DFT results

Tl3CeBi2S6 (C2/m) / r2SCAN+rVV10 / energy separation to the next valence band of the same spin: 1.13 eV / energy offset to the valence-band maximum of the other spin channel: 1.11 eV
Mn6O7F5 (Cm) / r2SCAN+U / energy separation to the next valence band of the same spin: 0.00 eV
TlCaPuBr6 (P-31c) / r2SCAN+rVV10 / energy separation to the next valence band of the same spin: 0.00 eV / energy offset to the valence-band maximum of the other spin channel: 0.98 eV
As6HfPu2Sr3 (C2/m, #12) / r2SCAN+rVV10 / energy separation to the next valence band of the same spin: 0.15 eV
Ca2FeO6W (P1, #1) / r2SCAN+U / energy separation to the next valence band of the same spin: 1.21 eV
Cl8HgMn3 (R-3m, #166) / r2SCAN+U+rVV10 / energy separation to the next valence band of the same spin: 0.00 eV
Cl5FeTl (P-1, #2) / r2SCAN+U+rVV10 / energy separation to the next valence band of the same spin: 0.02 eV
FeH5NO10P3 (C2/c, #15) / r2SCAN+U / energy separation to the next valence band of the same spin: 0.05 eV